Computed values

When an added O atom (bonded to 1 Hf at 1.98 Å and 2 Mo at 2.00 to 2.06 Å; 1.5 Å outside the electrode's outer plane) at interstitial O (1.5 Å outside the electrode's outer plane) in a stack of monoclinic HfO2(010) between Mo(110) electrodes with 5.6 more O per nm² is calculated with r²SCAN ΔSCF (remark: atoms' shifts narrowly missed their lab check; one small model of the interface; the oxide's binding energies are probably too high), the core-level O 1s binding energy (from the Fermi level, calibrated to one measured line) is 530.17 eV.
We ran PBEsol on HSE06 geometries on a Hf–Zr defect pair (Hf_Y–Zr_Y) in cubic Y₂O₃ (charge +1, spin 1/2, on the Y site with 6 O at a mean 2.28 Å and the Y site with 6 O at a mean 2.28 Å, about C1 symmetry, nucleus: Y with 6 O at 2.23 to 2.44 Å, 3.82 Å from the atom with the most spin) and found that its net spin on the atom (in its Voronoi cell) is 0.124 electrons.
When Ir replacing Mo at a ⟨100⟩ dislocation of edge character in cubic Mo (Im3̄m, no. 229) (slip vector ⟨100⟩ on (011), line sense along ⟨011⟩, one defect per 8.9 Å of dislocation length) is calculated with r²SCAN on PBEsol geometries (remark: this method missed its lab check in other metals), the binding energy to the dislocation (positive if they attract) is 1.50 eV.
When the reaction Mn* + 2 Cl* + CH3COOH(g) → Mn vacancy + MnCl(CH3COO)(g) + HCl(g) at a top Mn atom (originally bonded to 5 Cl) on (101̄4) MnCl₂ (1.58 nm² surface cell) is calculated with RPBE//r²SCAN+rVV10 (remark: r2SCAN+rVV10 missed its lab check on which materials etch), the overall reaction energy per atom removed is 1.37 eV.
When an Ga3≡N• dangling bond near the Al₂SiO₅/GaN(0001) interface (1.0 Å into the GaN from interface 2, the N face, (000-1), of GaN against Al2SiO5, total charge 0, reaction: N-H + H′2 → N-H′ + HH′) is calculated with DFT-r2SCAN (remark: one path at one site in one model; only H's modes are counted; not checked against measurements), the zero-point correction to the forward barrier (with hydrogen) is -0.046 eV, the zero-point correction to the forward barrier (with deuterium) is -0.032 eV, the zero-point correction to the reverse barrier (with hydrogen) is -0.047 eV, the zero-point correction to the reverse barrier (with deuterium) is -0.033 eV, the zero-point correction to the reaction energy (with hydrogen) is 0.001 eV and the zero-point correction to the reaction energy (with deuterium) is 0.001 eV.
When the reaction ScCp2Cl* → Sc(cyclo[CCHCHCHCH])CpCl* + H* on Al/Sc-terminated Al3Sc(111) precovered with 10.3 Sc per nm² (surface cell area 2.03 nm²) is calculated with RPBE//rev-vdW-DF2 (remark: the surface itself rearranges; it binds differently on the clean surface), the energy of the transition state less that on the clean surface, both relative to the gas is -1.73 eV.
We ran TASK on interstitial hydrogen near the HfSiO₄/Si(001) heterointerface (3.7 Å into the Si from interface 1, the upper (001) face of Si against HfSiO₄, bonded to 2 Si at charge +1, bonded to 1 Si at charge -1) (remark: one site in one model; its depth differs with its charge; the same calculation in HSE06 missed its lab check) and found that its transition level above valence band of Si (+1/-1) is 0.16 eV.
When a parallel-stacked MgCl₂ (top)/SnS₂ (bottom) bilayer in the AbC BcA configuration (atomic planes listed from the bottom, A/B/C for anions, layers strained to share one in-plane unit cell) is calculated with HSE06 on r²SCAN+rVV10 geometries (remark: not checked against measurements), the valence band maximum relative to the vacuum above (at 0.28 of the way from Γ to M) is -7.317 eV, the share of the valence band maximum on layer 1 from the bottom is 100 %, the share of the valence band maximum on layer 2 from the bottom is 0.00 %, the conduction band minimum relative to the vacuum above (at M) is -4.870 eV, the share of the conduction band minimum on layer 1 from the bottom is 100 % and the share of the conduction band minimum on layer 2 from the bottom is 0.00 %.
When Co at an interstitial site (Coᵢ) in ordered Hf₀.₅Zr₀.₅O₂ (Cmmm, no. 65) is calculated with DFT-r2SCAN (remark: this charge state isn't settled), the Bader charge of the Co atom (defect charge +2) is 1.27 e.
We ran RPBE ΔSCF on r²SCAN+rVV10 geometries on a C atom (in C5HF4O2; bonded to H and 2 C, and to 2 Ti of the surface) of reacted hexafluoroacetylacetone (enol) (split into C5HF4O2 (on Ti), 2 × F (on Ti) and H (on Ti)) on clean Ti(0001) (adsorption density 0.84 nm⁻²) (remark: not checked against measurements; other products may be lower) and found that its core-level C 1s binding-energy shift (relative to C bonded to H and 2 C in gaseous Hhfac, after adding the adsorbate-free surface's work function) is -2.61 eV.
When Os incorporated on the Ti sublattice (Os_Ti) in rutile (TiO₂) (charge 0, spin 1, about D2h symmetry, nucleus: O with 3 Ti at 1.94 to 1.98 Å, 4.59 Å from the atom with the most spin, mean of 8 alike) is calculated with DD-PBE0 on HSE06 geometries, the isotropic ¹⁷O hyperfine coupling a is -0.11 MHz, the axial ¹⁷O hyperfine coupling b (A∥ = a + 2b) is -0.27 MHz, the quadrupole coupling eQVzz/h of ¹⁷O is 1.48 MHz and the net spin on the atom (in its Voronoi cell) is 0.002 electrons.
When the aqueous cleavage of the Ge-O bond of Ge(GeH3)3-OGeH3 (a cluster model of germanium's native oxide) by HF with H3O⁺ (extra explicit H2O: 3, etchant: 1 mol/L, preassociated, mechanism: associative) is calculated with ωB97M-V/C-PCM//B3LYP-D4 (remark: this method missed its lab check; a structure keeps a stray imaginary mode), the Gibbs energy of the reactant complex relative to the separated reactants (25 °C) is 27.5 kJ/mol.
When a Ga–H defect pair (Ga_As–Hᵢ) in GaAs (net spin moment: 1 μB for charge 0, 0 μB for charge -1) is calculated with DFT-r2SCAN (remark: this method missed its lab check), the transition level above valence band (0/-1) is 0.30 eV and the transition level below conduction band (0/-1) is 0.66 eV.
We ran ωB97M-V//ωB97X-D3(BJ) on the gas-phase protolysis Pt(CH3)3Cp + HBr → Pt(CH3)3Br + CpH and found that its Eckart tunneling factor at the highest transition state (100 °C) is 1, its Eckart tunneling factor at the highest transition state (200 °C) is 1, its Eckart tunneling factor at the highest transition state (300 °C) is 1 and its Eckart tunneling factor at the highest transition state (400 °C) is 1.
We ran HISS on a near-interface Ge dangling bond with two Si and one Ge back-bonds at SiO₂ on strain-relaxed Si₀.₅Ge₀.₅(001) (0.5 Å into the Si0.5Ge0.5 from interface 2, total charge 0, reaction: Ge• + NH3 → Ge-NH2 + H) (remark: one path at one site in one model; the bonds that change differ from those named; the released atom ends up bonded, not free; not checked against measurements) and found that its energy of the transition state relative to the neutral dangling bond alone and NH3 in the gas is 1.27 eV and its energy of the final state relative to the neutral dangling bond alone and NH3 in the gas is 0.66 eV.
When N on P's site next to S on P's site in zinc-blende InP (F-43m) (charge +1) is calculated with DFT-r2SCAN (remark: such values missed their lab check, which had only other elements; one k-point can split like atoms by about 0.3 eV), the initial-state P 2p binding-energy shift from the perfect crystal (mean over 3 atoms 5.4 Å from the defect's centre) is 0.17 eV.